Crystal & System & Functional & Remark & Result \\
\hline
association complex formed by MoI4 and Si2H6 in the gas phase before they exchange ligands to yield MoHI3 and SiH3SiH2I & triplet & PW6B95-D3(BJ)//ωB97X-D3(BJ) & not checked against measurements & enthalpy at 298 K relative to the separated reactants -17.2 kJ/mol \\
SiO2/Si0.75Ge0.25(110) strained to Si & Si dangling bond (backed by three Si, a centre of the Pb family) near the interface, 0.7 Å into the Si0.75Ge0.25 from interface 2, total charge +1, reaction: Si-H + H on an anion → bare Si + H2 & r2SCAN + transition-state theory with a kT/h prefactor & one path at one site in one model; the H2 is bound to the site; the same calculation in HSE06 missed its lab check & log10 of the zero-point-corrected forward rate per second (at 125 °C) 8.9; log10 of the zero-point-corrected forward rate per second (at 400 °C) 10.8 \\
surface reaction between Al(CH3)3Br* and MoO2Br* giving Al(CH3)2Br* and MoO2(CH3)Br* on molybdenum (111) & - & rev-vdW-DF2 & this method puts whole depositions too far uphill & reaction energy (each species adsorbed separately) -1.45 eV \\
process e⁻ + SiH(NH2) → SiH + NH2⁻ (dissociative attachment, gas phase) & - & B2GP-PLYP-D3(BJ)//ωB97X-D3(BJ) & not checked against measurements & thermochemical threshold energy at 0 K 3.82 eV \\